We ran r2SCAN on a (010) slab of AlGa<sub>4</sub>InN<sub>6</sub> (Cm, No. 8) (film thickness 9.8 Å) and found that its conduction band minimum below the vacuum level is 4.12 eV. When Na<sub>2</sub>NbO<sub>6</sub>Ta (C2, No. 5) is calculated with PBE, the average distance from Na to its 4 nearest neighbors is 2.355 Å. When the Sn<sub>Sb</sub> defect in AsGa<sub>4</sub>P<sub>2</sub>Sb (R3m, No. 160) (1 of 4 replaced) is calculated with PBE (remark: doubtful: the moment doesn't fit the electron count, so bands are partly filled on this k-mesh), the M<sub>tot</sub> per cell is 0.630 μB and the largest local spin magnetic moment μ<sub>spin</sub> is 0.061 μB. We ran PBEsol on a (110) slab of LiZn (Pm-3m, No. 221) (film thickness 12.9 Å) and found that its γ<sub>surf</sub> is 0.65 J/m2.